Simulation summary

| Compound | Case | Theory | Remark | Result |
|---|---|---|---|---|
| isolated slab with 8 metal-atom layers built from bulk P42/nmc HfO2 in the (112) orientation | indexed on a 3.6 × 3.6 × 5.2 Å cell, with 2 × (O replaced by 2 F) on each face per 36 Å² cell | r²SCAN+rVV10 | not checked against measurements; it may have no barrier to the lower form; only metastable | mean bond length of F bound to 1 cation (at the face with the higher vacuum level) 1.89 Å; mean Bader charge of F bound to 1 cation (at the face with the higher vacuum level) -0.67 e; mean bond distance from F to its 2 nearest-neighbor cations at the surface where the vacuum level is higher 2.14 Å; average Bader charge of 2-fold cation-coordinated fluorine at the higher-vacuum-level surface -0.75 e; mean bond distance from O to its 3 nearest-neighbor cations at the surface where the vacuum level is higher 2.05 Å; average Bader charge of 3-fold cation-coordinated oxygen at the higher-vacuum-level surface -1.29 e |
| free-standing (111) slab of polar orthorhombic (Pca21) ZrO2 with 5 cation layers | polar axis c, with 2 × (O replaced by 2 F) on each face per 46 Å² cell | r²SCAN+rVV10 | not checked against measurements; it may have no barrier to the lower form; only metastable | mean bond length of F bound to 1 cation (at the polarization's negative face) 1.89 Å; mean Bader charge of F bound to 1 cation (at the polarization's negative face) -0.67 e; average bond length of 2-fold coordinated F at the negative polar surface 2.13 Å; Bader charge averaged over F atoms bound to 2 cations on the face with negative polarization charge -0.76 e; average bond length of 3-fold coordinated O at the negative polar surface 2.12 Å; Bader charge averaged over O atoms bound to 3 cations on the face with negative polarization charge -1.31 e |
| free-standing (100) slab of polar orthorhombic (Pca21) Hf0.5Zr0.5O2 with 8 cation layers | polar axis c, Hf and Zr in alternate planes, with 2 × (O replaced by 2 F) on each face per 26 Å² cell | r²SCAN+rVV10 | not checked against measurements | mean bond length of F bound to 1 cation (at the polarization's negative face) 1.89 Å; mean Bader charge of F bound to 1 cation (at the polarization's negative face) -0.65 e; average bond length of 2-fold coordinated F at the negative polar surface 2.10 Å; Bader charge averaged over F atoms bound to 2 cations on the face with negative polarization charge -0.74 e; average bond length of 3-fold coordinated O at the negative polar surface 2.12 Å; Bader charge averaged over O atoms bound to 3 cations on the face with negative polarization charge -1.33 e |
| 8-cation-layer unsupported (100) slab of anatase TiO2 (space group I41/amd) | 2×1 cell, with 4 × (O replaced by 2 F) on each face per 72 Å² cell | r²SCAN+rVV10 | not checked against measurements | mean cation–fluorine bond length for 1-fold coordinated surface fluorine 1.74 Å; mean q_Bader of surface F bound to 1 cation -0.56 e; average bond length d_avg of surface F coordinated to 2 metal atoms 1.98 Å; ⟨q_Bader⟩ of surface F_2c -0.70 e; average bond length d_avg of surface O coordinated to 3 metal atoms 1.94 Å; ⟨q_Bader⟩ of surface O_3c -1.16 e |